Calculated properties

| Compound | System | Functional | Remark | Result |
|---|---|---|---|---|
| the reaction CH3NH* → CH3N* + H* on Si-terminated CoSi2(111) | - | r2SCAN+rVV10//rev-vdW-DF2 | the same calculation in rev-vdW-DF2 missed its lab check | activation barrier relative to the adsorbed reactant 1.58 eV |
| phosphosilicate glass with one P to eight Si (modelled as Si32P4O74) | reaction Si-O + H2 → Si-H + H-O of one molecule with one Si-O bond, at one 1.62 Å bond picked as typical, with the attacked Si bonded to 4 O, and the leaving O to 2 Si at an angle of 148° to the bond | rev-vdW-DF2 on r2SCAN+rVV10 geometries | the same calculation in r2SCAN+rVV10 missed its lab check on reaction energies; the glass is a bond-switching model | Δ$_{r}$E relative to the infinitely separated molecule and glass, negative if exoergic 1.37 eV |
| tetragonal (P42/nmc) HfO2 | clamped to the polar phase's (011) plane at 0% biaxial strain, in its own lowest orientation | r2SCAN | the same calculation in r2SCAN+rVV10 missed its lab check; functionals disagree widely | mean strain-clamped static permittivity, electronic plus ionic 164.7; out-of-plane static dielectric constant (constant strain, c axis in plane) 308.4; smallest eigenvalue of the static ε$_{r}$ tensor at zero strain change 16.5; middle eigenvalue of the static dielectric tensor at fixed strain 169.2; highest principal static k value at fixed strain 308.4 |
| the transition state in the aqueous cleavage of the Sn-O bond of Sn(OH)3-OGa(OH)2(H2O) (a cluster model of an oxide of In, Ga, Zn or Sn, such as IGZO or ITO) by OH⁻ | 3 further explicit waters, etchant at 1 mol/L, hydrolysis; at this point: Sn-O breaks | ωB97M-V/SMD//B3LYP-D4 | - | Wiberg bond index of the Sn–O bond to the leaving group 0.06; partial charge on the central Sn from IAO population analysis 1.95 e; IAO-derived partial atomic charge on the O being displaced -0.90 e |
| H-terminated Si(111) (one H per surface Si atom) | ordered monolayer of the alkyne C20H38 (Si-H* + R-C≡CH → Si-CH=CHR*, R = octadecyl), 5.21 molecules per nm², 2 per cell | rev-vdW-DF2 | this kind of calculation missed its lab check; such tilts were far too large | average tilt of the tails away from the perpendicular to the surface 39.5 deg |
| reduced-density amorphous InGaZnO$_{4}$ (ρ = 4.75 g cm⁻³) | O atom (bonded to 2 In and 1 Ga; 3.90 Å from the defect) (the lower in shift of 2 such) at interstitial H (charge -1; as H on metal; nearest metals Ga at 1.5 Å, In at 3.0 Å, Ga at 3.2 Å, Ga at 3.4 Å and Ga at 3.5 Å) | r2SCAN | not checked against measurements; a learned potential made the glass; usually not the lowest form at this charge; without the cell's charged background, about 0.2 eV higher per unit of positive charge; with the core hole its sign may differ | initial-state O 1s core-level shift (CLS) from the mean O binding energy in the defect-free film -0.53 eV; ΔE$_{B}$(O 1s, initial state) with respect to the same site in the defect-free cell -0.05 eV |
| amorphous mixed oxide of indium, gallium and zinc in the atomic proportions 2:1:1 | O atom (bonded to 2 In, 1 Ga and 1 Zn at 2.03 to 2.22 Å), defect-free, quenched sample 1 | HSE06 on r2SCAN geometries | such values missed their lab check; a learned potential made the glass | C_Q (e²qQ/h) of ¹⁷O -3.15 MHz |
| isolated system of one neutral krypton atom and one neutral cadmium atom | lowest electronic state found, relative to the separate atoms | scalar-relativistic PBE0 | not checked against measurements | pair potential V(r) at r = 0.7 Å 864.3 eV; pair potential V(r) at r = 0.8 Å 531.1 eV; pair potential V(r) at r = 0.9 Å 325.8 eV; pair potential V(r) at r = 1 Å 203.8 eV; pair potential V(r) at r = 1.1 Å 131.4 eV; pair potential V(r) at r = 1.2 Å 87.07 eV |